{"formula": "two GaSe-type Ga2SSe layers, Se-Ga-Ga-S (from the bottom) on S-Ga-Ga-Se (from the bottom), AbbA BccB stacked", "case": "stacking order: bottom → top, anions: uppercase", "xc": "rev-vdW-DF2", "remark": "not checked against measurements; sensitive to the choice of valence shells", "interlayer spacing between the facing atomic planes [Å]": 3.245}
{"formula": "antiparallel bilayer of H-WTe2 on SnS2 in AbC AcA stacking", "case": "stacking notation starts at the bottom, capitals mark anions, common in-plane lattice imposed on the layers", "xc": "LDA", "remark": "not checked against measurements", "interlayer spacing between the facing atomic planes [Å]": 2.967, "electrostatic potential step (vacuum above minus below) [mV]": 345.7, "interlayer shear mode of rigid layers [cm-1]": 22.6, "interlayer breathing mode of rigid layers [cm-1]": 32.5}
{"formula": "AcBbA BcCaB-stacked bilayer In2S3 (α-In2Se3 structure) with the tetrahedral sides facing each other", "case": "under a normal load of 8 GPa, stacking sequence read from the bottom, uppercase = anion", "xc": "r2SCAN+rVV10", "remark": "not checked against measurements; a layer's own planes slip at some shifts, so it may keep its form only by symmetry", "interlayer spacing between the facing atomic planes [Å]": 2.393, "electrostatic potential step (vacuum above minus below) [mV]": 59.2, "interlayer shear mode of rigid layers [cm-1]": 33.3, "interlayer breathing mode of rigid layers [cm-1]": 55.6, "mean electrostatic potential at the upper layer's atoms minus the lower's [mV]": 65.1, "electron transfer from the lower layer to the upper [×10¹² cm⁻²]": -0.69}
{"formula": "a parallel bilayer of Bi2Se3 in AbCaB CaBcA stacking", "case": "sites lettered from the bottom, anions in capitals", "xc": "optB86b-vdW", "remark": "not checked against measurements; sensitive to the choice of valence shells", "interlayer spacing between the facing atomic planes [Å]": 2.625}